Calculated properties

| Formula | System | Functional | Remark | Net Ir growth per cycle (200 °C) [atoms/nm²] |
|---|---|---|---|---|
| thermal-mode ALD Ir on Ir(111) (precursor: IrCl(CO)3, co-reactant: SiH4) | doses: 10 Pa for 2 s then 100 Pa for 10 s, with 5 s purges | a mean-field microkinetic model on rev-vdW-DF2 (worse than guessing on published processes) | this model missed its lab check; the model has no sink for the precursor's carbon, so any that stays limits growth; some by-products' volatility is assumed; by-products leave only because the model's crowding weakens their binding; unlimited, CVD-like growth from an endless supply of gas; growth counts as unlimited only by its amount, and may be saturated | 44 |